Simulation summary

| compound | space group | method | result |
|---|---|---|---|
| Na2MnGeO4 | No. 7 | r²SCAN+U | magnitude of CQ(Ge) 1.56 MHz; position of the highest-frequency peak in the germanium NQR spectrum 0.245 MHz |
| KHgZnF6 | No. 163 | DFT-r2SCAN | magnitude of CQ(Zn) 3.72 MHz; position of the highest-frequency peak in the zinc NQR spectrum 1.11 MHz; EFG tensor eigenvalue Vzz for F 11.7 ×10²¹ V/m²; F quadrupolar asymmetry parameter ηQ 0.62 |
| Pd9CuBi2 | No. 123 | DFT-r2SCAN | magnitude of CQ(Bi) 11.6 MHz; position of the highest-frequency peak in the bismuth NQR spectrum 1.94 MHz |
| RbInO | No. 12 | r²SCAN+rVV10 | magnitude of CQ(In) 384 MHz; position of the highest-frequency peak in the indium NQR spectrum 63.3 MHz; EFG tensor eigenvalue Vzz for O -2.56 ×10²¹ V/m²; O quadrupolar asymmetry parameter ηQ 0.20; magnitude of CQ(O) 1.59 MHz; position of the highest-frequency peak in the oxygen NQR spectrum 0.472 MHz |
| KNaMoF6 | No. 163 | r²SCAN+U | magnitude of CQ(Na) 1.10 MHz; position of the highest-frequency peak in the sodium NQR spectrum 0.550 MHz; EFG tensor eigenvalue Vzz for Mo 19.8 ×10²¹ V/m²; Mo quadrupolar asymmetry parameter ηQ 0.00; magnitude of CQ(Mo) 10.5 MHz; position of the highest-frequency peak in the molybdenum NQR spectrum 3.16 MHz |
| BaLaAl2Ge | No. 63 | DFT-r2SCAN | magnitude of CQ(La) 18.1 MHz; position of the highest-frequency peak in the lanthanum NQR spectrum 3.86 MHz; EFG tensor eigenvalue Vzz for Ge -3.44 ×10²¹ V/m²; Ge quadrupolar asymmetry parameter ηQ 0.14; magnitude of CQ(Ge) 16.3 MHz; position of the highest-frequency peak in the germanium NQR spectrum 2.71 MHz |
| Zr2CuAs | No. 38 | DFT-r2SCAN | magnitude of CQ(As) 27.6 MHz; position of the highest-frequency peak in the arsenic NQR spectrum 15.2 MHz |
| Tl3SeI | No. 194 | r²SCAN+rVV10 | magnitude of CQ(I) 140 MHz; position of the highest-frequency peak in the iodine NQR spectrum 41.9 MHz |
| Sr2MnPd3Sn4 | No. 115 | DFT-r2SCAN | magnitude of CQ(Mn) 4.28 MHz; position of the highest-frequency peak in the manganese NQR spectrum 1.28 MHz |
| TlAgZrTeSeS | No. 11 | r²SCAN+rVV10 | magnitude of CQ(Zr) 14.5 MHz; position of the highest-frequency peak in the zirconium NQR spectrum 3.88 MHz; EFG tensor eigenvalue Vzz for Te 20.1 ×10²¹ V/m²; Te quadrupolar asymmetry parameter ηQ 0.07; EFG tensor eigenvalue Vzz for Se 11.3 ×10²¹ V/m²; Se quadrupolar asymmetry parameter ηQ 0.38 |
| C18H30Cl2O2P2PtS2 | P-1 | r²SCAN+rVV10 | magnitude of CQ(Cl) 41.9 MHz; position of the highest-frequency peak in the chlorine NQR spectrum 21.0 MHz |
| C14H14BrNO3 | P-1 | r²SCAN+rVV10 | magnitude of CQ(Br) 507 MHz; position of the highest-frequency peak in the bromine NQR spectrum 254 MHz |
| K2ReF6 | P-3m1 | DFT-r2SCAN | magnitude of CQ(Re) 382 MHz; position of the highest-frequency peak in the rhenium NQR spectrum 115 MHz; EFG tensor eigenvalue Vzz for F 10.5 ×10²¹ V/m²; F quadrupolar asymmetry parameter ηQ 0.09 |
| K2NaAlP2 | No. 72 | r²SCAN+rVV10 | magnitude of CQ(Na) 3.02 MHz; position of the highest-frequency peak in the sodium NQR spectrum 1.66 MHz; EFG tensor eigenvalue Vzz for Al -0.094 ×10²¹ V/m²; Al quadrupolar asymmetry parameter ηQ 0.57; magnitude of CQ(Al) 0.332 MHz; position of the highest-frequency peak in the aluminum NQR spectrum 0.094 MHz |
| Ba2Pd2In | No. 43 | DFT-r2SCAN | magnitude of CQ(Pd) 150 MHz; position of the highest-frequency peak in the palladium NQR spectrum 41.2 MHz; EFG tensor eigenvalue Vzz for In -6.31 ×10²¹ V/m²; In quadrupolar asymmetry parameter ηQ 0.06; magnitude of CQ(In) 118 MHz; position of the highest-frequency peak in the indium NQR spectrum 19.6 MHz |
| HfVGa | I4/mmm | DFT-r2SCAN | magnitude of CQ(V) 4.29 MHz; position of the highest-frequency peak in the vanadium NQR spectrum 0.914 MHz; EFG tensor eigenvalue Vzz for Ga -2.26 ×10²¹ V/m²; Ga quadrupolar asymmetry parameter ηQ 0.40; magnitude of CQ(Ga) 9.34 MHz; position of the highest-frequency peak in the gallium NQR spectrum 4.79 MHz |
| Y2ZrRu | No. 44 | DFT-r2SCAN | magnitude of CQ(Ru) 126 MHz; position of the highest-frequency peak in the ruthenium NQR spectrum 36.1 MHz |
| InSbO4 (indium antimonate) | No. 65 | DFT-r2SCAN | magnitude of CQ(Sb) 170 MHz; position of the highest-frequency peak in the antimony NQR spectrum 45.4 MHz |
| monoclinic lanthanum tantalate | No. 14 | DFT-r2SCAN | magnitude of CQ(Ta) 823 MHz; position of the highest-frequency peak in the tantalum NQR spectrum 171 MHz |
| La2CuScTe5 | No. 36 | r²SCAN+rVV10 | magnitude of CQ(Sc) 8.11 MHz; position of the highest-frequency peak in the scandium NQR spectrum 1.72 MHz |
| BiVO(PO4) | No. 2 | r²SCAN+U | magnitude of CQ(V) 2.46 MHz; position of the highest-frequency peak in the vanadium NQR spectrum 0.517 MHz; EFG tensor eigenvalue Vzz for P -1.54 ×10²¹ V/m²; P quadrupolar asymmetry parameter ηQ 0.47 |
| BaSr2Ga4 | Immm | DFT-r2SCAN | magnitude of CQ(Sr) 8.59 MHz; position of the highest-frequency peak in the strontium NQR spectrum 1.41 MHz |
| Sr3CaI2Br6 | No. 12 | r²SCAN+rVV10 | magnitude of CQ(I) 197 MHz; position of the highest-frequency peak in the iodine NQR spectrum 52.8 MHz |
| Cu2InAlSe4 | No. 82 | DFT-r2SCAN | magnitude of CQ(Al) 0.603 MHz; position of the highest-frequency peak in the aluminum NQR spectrum 0.181 MHz; EFG tensor eigenvalue Vzz for Se -12.8 ×10²¹ V/m²; Se quadrupolar asymmetry parameter ηQ 0.87 |